DFT results

formula	case	functional	remark	HOMO energy relative to the polar Pca2_1 phase, anion-aligned [eV]	CBM position referenced to the CBM of the polar Pca21 phase, using anion alignment [eV]
Se-substituted tetragonal ZrO2 (P42/nmc) with Se on 1.56% of the anion sites	stress-free, Zr32O63Se cell	HSE06 on r²SCAN+rVV10 geometries	not checked against measurements	-0.24	0.18